Computed values

r2SCAN+rVV10 run on unpassivated surface of amorphous Al2O3, etch step *Al + *OH + HBr(g) → *Al-Br + H2O(g) (HBr turning OH into H2O; once the site has reacted with 1 HBr), at a site with one Al that starts bonded to O at 1.78, O at 1.78, O at 1.86, O at 1.89 and O at 1.90 Å, 1.11 nm² cell (remark: one patch of a glass that a learned potential made; charges from the smooth valence density) finished: AIM atomic charge of the reacting O at the TS geometry = -1.42 e, AIM atomic charge of the reacting Br at the TS geometry = -0.56 e, AIM atomic charge of the reacting H at the TS geometry = 0.47 e
r2SCAN+rVV10 run on low-cristobalite SiO2(101) carrying 4.9 single (Q³) SiOH groups per 100 Å², reaction O-SiH2(NHtBu)* + NH3 → O-SiH(NH2)(NHtBu)* + H2 (co-reactant's ligand exchange; following O-H* + SiH2(NHtBu)2 → O-SiH2(NHtBu)* + tBuNH2; the grafted Si is bonded to one O of the surface), lateral cell size 1.63 nm² (remark: charges from the smooth valence density) finished: net charge on the reacting O atom from Bader analysis of the transition state = -1.47 e, net charge on the reacting Si atom from Bader analysis of the transition state = 3.01 e, net charge on the reacting N atom from Bader analysis of the transition state = -1.55 e